{"formula": "MgCl₂ (101̄4) surface", "case": "reaction Mg* + 2 Cl* + CO(g) → Mg vacancy + MgCl2(CO)(g) at a top Mg atom (originally bonded to 5 Cl), 1.56 nm² cell", "xc": "HSE06-D3(BJ)//r2SCAN+rVV10", "remark": "not checked against measurements", "overall energy of reaction per atom etched [eV]": 3.03}
{"formula": "amorphous HfO₂ film surface carrying 6.7 fluorine atoms per nm²", "case": "reaction Hf* + 4 F* + 4 Al(CH3)3(g) → Hf vacancy + Hf(CH3)4(g) + 4 AlF(CH3)2(g) at a top Hf atom (originally bonded to 5 F and 1 O), 1.19 nm² cell", "xc": "HSE06-D3(BJ)//r2SCAN+rVV10", "remark": "r2SCAN+rVV10 missed its lab check on which materials etch; one patch of a glass that a learned potential made; the surface is metastable, as it has a lower form", "overall energy of reaction per atom etched [eV]": 5.17}
{"formula": "solid LaF₃", "sg": "P-3c1", "case": "etch reaction LaF3(s) + 2 NMe3(g) → LaF3(NMe3)2(g)", "xc": "rev-vdW-DF2//r2SCAN+rVV10", "remark": "only r2SCAN+rVV10 has a lab check's verdict", "overall energy of reaction per atom etched [eV]": 2.01}
{"formula": "non-crystalline AlF₃", "case": "reaction Al* + 3 F* + Ga(NMe2)3(g) → Al vacancy + AlF2(NMe2)(g) + GaF(NMe2)2(g) at a top Al atom (originally bonded to 5 F), 1.39 nm² cell", "xc": "ωB97M-V//r2SCAN+rVV10", "remark": "r2SCAN+rVV10 missed its lab check on which materials etch; one site of one small amorphous model", "overall energy of reaction per atom etched [eV]": 4.37}
{"formula": "solid In₂O₃", "sg": "Ia-3", "case": "etch reaction 1/2 In2O3(s) + 3 H(Me2amd)(g) → In(Me2amd)3(g) + 1.5 H2O(g) (Me2amd = N,N'-dimethylacetamidinate)", "xc": "RPBE//r2SCAN+rVV10", "remark": "only r2SCAN+rVV10 has a lab check's verdict", "overall energy of reaction per atom etched [eV]": 0.67}
{"formula": "YF₃ (010) surface", "case": "reaction Y* + 3 F* + 2 Hhfac(g) → Y vacancy + YF(hfac)2(g) + 2 HF(g) at a top Y atom (originally bonded to 8 F), 1.66 nm² cell", "xc": "HSE06-D3(BJ)//r2SCAN+rVV10", "remark": "r2SCAN+rVV10 missed its lab check on which materials etch", "overall energy of reaction per atom etched [eV]": 4.55}
{"formula": "GaF3(01-12) at its fivefold site", "case": "reaction Ga* + 3 F* + 3 Si(CH3)3(OCH3)(g) → Ga vacancy + Ga(OCH3)3(g) + 3 SiF(CH3)3(g) at a top Ga atom (originally bonded to 5 F), 2.01 nm² cell", "xc": "r2SCAN+rVV10", "remark": "this method missed its lab check on which materials etch", "overall energy of reaction per atom etched [eV]": 3.93}
{"formula": "β-ZrF₄ (1̄11) facet", "case": "reaction Zr* + 4 F* + 4 Hhfac(g) → Zr vacancy + Zr(hfac)4(g) + 4 HF(g) at a top Zr atom (originally bonded to 6 F), 1.80 nm² cell", "xc": "r2SCAN+rVV10", "remark": "this method missed its lab check on which materials etch", "overall energy of reaction per atom etched [eV]": 2.14}
{"formula": "CaF₂ (111) surface", "case": "reaction Ca* + 2 F* + CH4(g) → Ca vacancy + CaF(CH3)(g) + HF(g) at a top Ca atom (originally bonded to 7 F), 1.52 nm² cell", "xc": "rev-vdW-DF2//r2SCAN+rVV10", "remark": "r2SCAN+rVV10 missed its lab check on which materials etch", "overall energy of reaction per atom etched [eV]": 8.62}
{"formula": "HfF₄(100) plus one HfF₄ unit", "case": "reaction Hf* + 4 F* + TMEDA(g) → HfF4(TMEDA)(g) (TMEDA = tetramethylethylenediamine) at the added Hf atom (originally bonded to 6 F), 1.52 nm² cell", "xc": "r2SCAN+rVV10", "remark": "not checked against measurements", "overall energy of reaction per atom etched [eV]": -0.04}
{"formula": "Mo bulk crystal", "sg": "Im-3m", "case": "etch reaction Mo(s) + Hacac(g) → Mo(acac)(g) + 0.5 H2(g)", "xc": "rev-vdW-DF2//r2SCAN+rVV10", "remark": "only r2SCAN+rVV10 has a lab check's verdict; another spin state is close in energy", "overall energy of reaction per atom etched [eV]": 5.03}
{"formula": "NiCl₂ (101̄4) surface", "case": "reaction Ni* + 2 Cl* + NH3(g) → Ni vacancy + NiCl(NH2)(g) + HCl(g) at a top Ni atom (originally bonded to 5 Cl), 1.44 nm² cell", "xc": "HSE06-D3(BJ)//r2SCAN+rVV10", "remark": "r2SCAN+rVV10 missed its lab check on which materials etch", "overall energy of reaction per atom etched [eV]": 4.29}